Q: What does HSE06 ΔSCF give for an O atom (bonded to 3 Zr at 2.00 to 2.22 Å; 2.2 Å from the defect's centre; 5.2 Å into the amorphous Hf0.5Zr0.5O2 from the interface) at an O vacancy (charge -2; 5.6 Å into the amorphous Hf0.5Zr0.5O2 from the interface) in a stack of a-Hf0.5Zr0.5O2/a-SiO2 stack (remark: atoms' shifts narrowly missed their lab check; one small model of the interface; includes a wider rearrangement of the stack)?
A: The O 1s CLS vs. the same atom with the defect absent is -0.56 eV.

Task: estimate the r2SCAN result for O_i diffusion in ZrSi2 (No. 63) (highest TS for 2D diffusion in the (010) plane, O coordination: 2 Si + 1 Zr) (remark: rough, from a coarse k-mesh).
Answer: relaxation volume 11.4 Å3

Q: What does PBE0-D3(BJ) on r²SCAN+rVV10 geometries give for one Ar atom in SnO2 (amorphous) (lowest-energy site in one cell, centered 1.42 Å from the nearest atom of the pristine glass, shortest contact Ar–O 2.47 Å) (remark: not checked against measurements; a learned potential made the glass; bonds of the glass change)?
A: The insertion energy (from the gas phase, negative when bound) is 1.78 eV.

Q: What does r²SCAN+rVV10 give for V_O with NH added near the interface between amorphous Al2O3 and monolayer MoS2 (1.5 Å into the a-Al2O3 from interface 1) (remark: one site in one model; not checked against measurements)?
A: The energy released on binding a free NH radical (positive if bound), charge +1 throughout is 5.15 eV and the energy released on binding a free NH radical (positive if bound), charge 0 throughout is 7.20 eV.

Task: estimate the r²SCAN+rVV10 result for Co in place of Si at the coincidence-lattice heterointerface of C54 TiSi2(001) and a graphene bilayer (one solute per 0.59 nm², 1:4 surface-cell ratio, relative rotation 0.1°, graphene under -2.8% and -3.4% strain, lattice constants a < b < c) (remark: not checked against measurements; an idealized interface, with no sites tried inside the graphene; the fracture surfaces are metastable).
Answer: fracture-surface segregation energy of a substitutional solute relative to bulk TiSi2, solute on the TiSi2 side (negative if bound) -2.25 eV

Q: What does PBEsol on r²SCAN geometries give for Mg at an Ru site in a-Ru50Ti50 (avg. over sites) (remark: not checked against measurements; a learned potential made the glass; sites were chosen for an easy hop of the host's atom)?
A: The Eb(solute–V_Ru), neighbouring pair, positive for attraction is -0.12 eV.

Task: estimate the PBEsol on HSE06 geometries result for Ti_Al-H_i in wurtzite AlN (charge -1, spin 1/2, about Cs symmetry, nucleus: N with 3 Al at 1.85 to 1.87 Å and 1 Ti at 2.09 Å, 2.09 Å from the atom with the most spin).
Answer: a_iso(¹⁴N) -2.93 MHz, ¹⁴N anisotropic hyperfine constant b (A∥ = a + 2b) 1.01 MHz, CQ(¹⁴N) 0.55 MHz and local spin population from Voronoi analysis 0.023 electrons

Task: estimate the HSE06 result for the point defect Gd_Zn in ordered Mg0.125Zn0.875Se (No. 216) (ordered alloy, 4b site with 4 Se nearest neighbors at an average distance of 2.47 Å, chemical potentials set to those of the pure elements) (remark: the guest's 4f shell is frozen; not checked against measurements).
Answer: midgap formation energy -1.80 eV, lowest-formation-energy charge state at midgap 1 e and formation energy (charge +1, Fermi level at VBM) -3.05 eV

Q: What does r2SCAN give for the 24 In atoms in amorphous InGaZnO4 (cooled at 3 K/ps) (defect-free, quenched sample 6) (remark: such values missed their lab check, which had only other elements; a learned potential made the glass)?
A: The mean absolute C_Q(¹¹⁵In) (all sites) is 193 MHz, the mean absolute ¹¹⁵In quadrupolar coupling constant C_Q over the 13 sites coordinated by 5 O atoms is 207 MHz and the mean absolute ¹¹⁵In quadrupolar coupling constant C_Q over the 10 sites coordinated by 6 O atoms is 175 MHz.

Task: estimate the transition-state theory on PBEsol with r²SCAN+rVV10's prefactor result for a single Hf atom adsorbed at an A-type, square-microfaceted step of Os(0001) (remark: the same calculation in r2SCAN+rVV10 missed its lab check on barriers).
Answer: per-path rate constant for interlayer hopping down the step at 25 °C 0.029 s⁻¹, per-path rate constant for interlayer hopping down the step at 100 °C 18 s⁻¹, per-path rate constant for interlayer hopping down the step at 250 °C 27000 s⁻¹ and per-path rate constant for interlayer hopping down the step at 400 °C 1.6e+06 s⁻¹

Task: estimate the r2SCAN result for a Ga atom (with a share of the trapped electrons; neighbours O at 1.85, 1.92 and 2.00 Å; nearest metal Ga at 2.46 Å; 3.93 Å from the defect) at interstitial H (charge -1; as a hydroxyl; nearest metals In at 2.5 Å, In at 2.5 Å, Ga at 2.5 Å, Ga at 2.6 Å and In at 2.6 Å) in non-crystalline In-Ga oxide of metal composition In:Ga = 1:2 (remark: such values missed their lab check; a learned potential made the glass; metals trap two of the electrons, and in HSE06 such forms are almost never as stable as charge +1; the sign means little, as η is near 1).
Answer: NQCC C_Q for Ga-71 -29.4 MHz and asymmetry parameter of the nuclear quadrupole interaction 0.91

Task: estimate the dielectric-dependent r²SCAN hybrid on r²SCAN geometries result for interstitial Si at the Si core of the basal 90° Shockley partial in SiC (P63mc) (4H polytype, Burgers vector 1/3⟨1-100⟩, line along ⟨11-20⟩, glide plane (0001), core structure: glide set, with the single-period reconstruction, one defect per 12.3 Å of line) (remark: the same calculation in r2SCAN missed its lab check in Si; may include the metastable core's own relaxation).
Answer: binding energy to the dislocation (positive = attractive) for a mid-gap Fermi level, charge state 0 at the core and +2 in the bulk 4.07 eV

Q: What does r²SCAN+rVV10//rev-vdW-DF2 give for the reaction Ir(acac)3(g) + 3/2 SiH4(g) → Ir(s) + 3/2 SiH3OC(CH3)(CHC(CH3)(O))(g) + 3 C2H4(g) + 3/2 CO2(g) (acac: acetylacetonate) (remark: this method missed its lab check, putting depositions too far uphill)?
A: The reaction energy (electronic) is 0.76 eV, the ΔG_rxn (200 °C, each gas at 1 bar) is -2.26 eV, the ΔG_rxn (300 °C, each gas at 1 bar) is -2.86 eV and the ΔG_rxn (400 °C, each gas at 1 bar) is -3.45 eV.

Q: What does r²SCAN+rVV10 give for a surface Hf atom (bonded to 6 O, and to O of the adsorbate; 1.8 Å below the adsorbate-free surface's top heavy atom) beside intact adsorbed tBuOH on surface-hydroxylated m-HfO2(-111) (2.3 OH_t and 2.3 OH_br per nm²) (adsorbate coverage of 0.76 per nm²)?
A: The distance from Hf to its nearest bonded O neighbour is 2.07 angstrom, the maximum bond distance r_max(Hf–O) is 2.27 angstrom and the Hf–O bond length to the adsorbate is 2.32 angstrom.

Task: estimate the PBEsol on HSE06 geometries result for Ti_Mg-v_O in periclase (MgO) (charge -1, spin 3/2, about C4v symmetry, nucleus: Mg with 5 O at 2.11 to 2.15 Å, 2.81 Å from the atom with the most spin, mean of 4 alike) (remark: not a gapped ground state in this method).
Answer: e²qQ/h for ²⁵Mg -3.10 MHz and local spin population from Voronoi analysis 0.104 electrons

Q: What does G0W0@ωB97X-D3(BJ)//ωB97X-D3(BJ) give for gaseous GeF(OH)3 (name: fluorotrihydroxygermane)?
A: The binding energy of occupied level 7, counted from the highest, with levels of like energy grouped is 18.0 eV.

Task: estimate the HSE06 on r²SCAN geometries result for an O atom (bonded to 3 Zn; 3.91 Å from the defect) at an O vacancy holding one H (charge +1; as H on metal; the missing O was bonded to 1 Ga and 2 Zn; nearest metals Ga at 1.8 Å, Zn at 1.9 Å, Zn at 2.4 Å, Zn at 3.3 Å and Zn at 3.6 Å) in non-crystalline Ga-Zn oxide of metal composition Ga:Zn = 1:5 (remark: such values missed their lab check; a learned potential made the glass).
Answer: ¹⁷O C_Q 4.82 MHz

Q: What does r2SCAN give for ZnO (No. 186) (hexagonal wurtzite, compressive loading parallel to [0001], cell otherwise free to deform)?
A: The smallest eigenvalue ρv² of the acoustic tensor under 8% compressive strain is 11.7 GPa.

Task: estimate the transition-state theory on PBEsol result for an Al adatom on Zr(0001) (remark: the same calculation in r2SCAN+rVV10 missed its lab check on barriers; only a scale, as the barrier is under 3 kT).
Answer: Γ_hop per path in the easiest direction at 250 °C 4.5e+11 s⁻¹ and Γ_hop per path in the easiest direction at 400 °C 7.3e+11 s⁻¹

Q: What does ωB97M-V//ωB97X-D3(BJ) give for the gas-phase ion-pair formation e⁻ + FeCpMe(CO)2 → FeMe(CO)2⁺ + Cp⁻ + e⁻ (remark: not checked against measurements; a ground state's spin is unsure)?
A: The thermodynamic threshold (T = 0 K) is 8.65 eV.

Task: estimate the r2SCAN result for diffusion of the pair of substitutional Ag and a vacancy on Al sites in bulk L12 Al3Sc (remark: not checked against measurements).
Answer: migration energy 1.11 eV

Q: What does HSE06 ΔSCF on r²SCAN geometries give for a Zn atom (neighbours O at 1.92, 1.94 and 2.02 Å; H at 1.62 Å; nearest metal Zn at 2.61 Å; 1.62 Å from the defect) at interstitial H (charge -1; as H on metal; nearest metals Zn at 1.6 Å, Zn at 1.7 Å, In at 2.9 Å, In at 3.3 Å and Zn at 3.6 Å) in amorphous In-Zn oxide (In:Zn = 2:1) (remark: not checked against measurements; a learned potential made the glass; usually not the lowest form at this charge; includes a lasting rearrangement of the glass; without the cell's charged background, about 0.2 eV higher per unit of positive charge)?
A: The ΔEB(Zn 2p) with respect to the pristine-film Zn average is 0.33 eV.

Task: estimate the DD-PBE0 on HSE06 geometries result for Ag on Si's site in β-Si3N4 (P63/m) (charge -1, spin 1, about Cs symmetry, nucleus: N with 2 Si at 1.67 to 1.68 Å and 1 Ag at 2.08 Å, 2.08 Å from the atom with the most spin) (remark: the sign means little, as η is near 1).
Answer: CQ(¹⁴N) -3.69 MHz

Q: What does r²SCAN+rVV10 give for a Ge dangling bond (backed by three Ge) near the interface of HfO2 on Ge(001) (0.7 Å into the Ge from interface 2, the lower (001) face of Ge against HfO2, total charge 0, reaction: Ge-H + HF → Ge-F + H2) (remark: one path at one site in one model; an end point may not be fully relaxed; the path dips below its start; not checked against measurements)?
A: The IS energy vs. isolated neutral passivated site + HF(g) is -0.96 eV.